Computed values

| Formula | Symmetry | System | Theory | Remark | Result |
|---|---|---|---|---|---|
| Mo/o-Hf0.5Zr0.5O2/Mo stack in short circuit ((001)-oriented Pca2_1 film, (110)-oriented metal) | - | 8 cation planes thick, ordered alloy, bcc Mo strained to fit the film, abrupt single-domain model, polarization counted from cubic fluorite, with Ti in place of all the outermost cations at its top interface, polarized toward the top interface, planes counted from the interface that the polarization points away from | r2SCAN+rVV10 | not checked against measurements | LDOS at E_F (cation plane 1) 0.086 per eV per cation; LDOS at E_F (cation plane 2) 0.0045 per eV per cation; LDOS at E_F (cation plane 3) 0.00023 per eV per cation; LDOS at E_F (cation plane 4) 2.2e-05 per eV per cation; LDOS at E_F (cation plane 5) 7.6e-05 per eV per cation; LDOS at E_F (cation plane 6) 0.0011 per eV per cation |
| polar o-phase of ZrO2 (Pca2_1) with Sn substituting 6.25% of the cations and 3.12% of the O sites left vacant without charge compensation | - | stress-free cell, one SQS of composition Zr30Sn2O62, uniform +P to -P reversal, polar ↔ spacer layers | DFT (PBEsol) | the same calculation in r2SCAN+rVV10 missed its lab check; real films switch at far lower fields | forward-switching intrinsic E_c, from the steepest gradient of the energy–polarization path 8.3 MV/cm; homogeneous-switching coercive field from the path's steepest slope, backward 3.7 MV/cm |
| defect complex V_O + 2 H near the heterointerface of a monoclinic HfO2(001) film on amorphous SiO2 | - | 0.5 Å from interface 2 in m-HfO2 | hybrid DFT (HSE06) | one site in one model; includes a wider rearrangement of the stack; the passivant doesn't stay bonded at the defect; a nearby site is lower; a lower state of another sort isn't counted; not checked against measurements | binding energy (positive if bound) relative to 2 separate atoms of interstitial H 3.2 Å into the amorphous SiO2 (Fermi level at the VBM of monoclinic HfO2) -1.66 eV |
| cleavage of the HfF3(C2H4)–F bond in gas-phase HfF4(C2H4) | - | - | B2GP-PLYP-D3(BJ)//ωB97X-D3(BJ) | not checked against measurements | BDE at 0 K 6.13 eV |
| Au | - | migration of the O interstitial, path: the lowest for long-range travel | DFT (PBEsol) | this method missed its lab check | activation energy for migration under hydrostatic strain, volume change -1.5% 0.574 eV; activation energy for migration under hydrostatic strain, volume change +1.5% 0.575 eV; diffusion barrier with -2% equibiaxial strain applied in the (111) plane (most favourable orientation) 0.472 eV; diffusion barrier with +2% equibiaxial strain applied in the (111) plane (most favourable orientation) 0.536 eV; diffusion barrier for the most favourable orientation under uniaxial [100] loading, strain -1% 0.574 eV; diffusion barrier for the most favourable orientation under uniaxial [100] loading, strain +1% 0.573 eV |
| Fe | Im-3m | under uniaxial tension along [111], all other stress components relaxed | DFT (PBEsol) | - | transverse strain along [1-10] at 15% tensile strain -3.2 %; transverse strain along [1-10] at 17.5% tensile strain -3.7 %; transverse strain along [1-10] at 20% tensile strain -4.1 %; transverse strain along [1-10] at 22.5% tensile strain -4.5 % |
| D023 HfAl3 | I4/mmm | - | rev-vdW-DF2 | - | average volume per atom 17.0 Å³/atom |
| initially bare GaAs(110), after adsorbing 4.4 Cl per nm² | - | reaction 1/2 Cl2(g) → Cl(surface), 1.35 nm² cell | RPBE//r2SCAN+rVV10 | r2SCAN+rVV10 missed its lab check on metals; a rebuilt layer, which a real surface needn't reach | integral reaction energy at this coverage, averaged from zero coverage -1.47 eV; average reaction energy from 3.0 per nm² to this coverage -1.50 eV |
| CH3CH(CH3)NCHCNC(CH2)CH3 adsorbed on Ni-terminated δ-Ni2Si(100) (axes b < a < c) | - | - | RPBE//rev-vdW-DF2 | the same calculation in rev-vdW-DF2 missed its lab check | reaction energy to form it from the gases CH4, NH3 and H2 10.10 eV |
| amorphous SiO2 surface with an OH density of 4.1 nm⁻² | - | reaction OH* + BuSH → SBu* + H2O (BuSH = butanethiol), 1.45 nm² periodic slab model | optB88-vdW//r2SCAN+rVV10 | not checked against measurements; one patch of a glass that a learned potential made; the slab has a lower form | final-state energy with products adsorbed, relative to reactants at infinite separation 0.00 eV; overall reaction energy, separated reactants to separated products 0.13 eV; reaction energy for desorption of the gaseous product 0.13 eV |
| the gas-phase dissociative ionization e⁻ + CuCp(OH) → Cu(OH) + Cp⁺ + 2 e⁻ | - | - | ωB97M-V//ωB97X-D3(BJ) | not checked against measurements; the double hybrid and the other functionals disagree | thermodynamic threshold energy at 0 K 10.38 eV |
| interstitial H in amorphous In-Ga-Zn oxide (In:Ga:Zn = 3:2:1) | - | 174-atom sample no. 2 | DD-PBE0 + transition-state theory with r2SCAN prefactors | a learned potential made the glass; the activation energy is too high, to judge by measurements | E_a(D) of the defect (q = +1, 100–400 °C) 1.02 eV; common logarithm of the pre-exponential diffusion constant D₀ in cm² s⁻¹, charge state +1, 100 to 400 °C -1.8 |